## Fe<sub>3</sub>Te<sub>4</sub> [#148]
DFT-r2SCAN results
remark: the magnetic order is undecided
largest atomic moment: 2.67 μB
magnetisation: 0.51 T
size of the spin polarisation at Fermi level: 46 %
lead of parallel spins over the best other order: 3 meV per magnetic atom